Calculations on an O atom (bonded to 3 In at 2.06 to 2.10 Å) in a-InGaZnO4 model prepared by cooling at 3 K/ps (defect-free, melt-quenched sample 7) with r2SCAN with semicore states (remark: such values missed their lab check; a learned potential made the glass) yield a ¹⁷O NMR quadrupolar coupling parameter C_Q of 4.71 MHz.